Computed values

HSE06 (relaxed in HSE06) + transition-state theory with r²SCAN prefactors predicts that hydrogen interstitial (H_i) in low-density amorphous InGaZnO4, density 5.24 g/cc (168-atom sample no. 1) (remark: a learned potential made the glass; the activation energy is too high, to judge by measurements) has a log₁₀ D_eff (cm² s⁻¹) at 100 °C, accounting for trapping in charge state -1, with the Fermi level at the conduction-band minimum of -20.0, a log₁₀ D_eff (cm² s⁻¹) at 200 °C, accounting for trapping in charge state -1, with the Fermi level at the conduction-band minimum of -15.9, a log₁₀ D_eff (cm² s⁻¹) at 300 °C, accounting for trapping in charge state -1, with the Fermi level at the conduction-band minimum of -13.2 and a log₁₀ D_eff (cm² s⁻¹) at 400 °C, accounting for trapping in charge state -1, with the Fermi level at the conduction-band minimum of -11.3.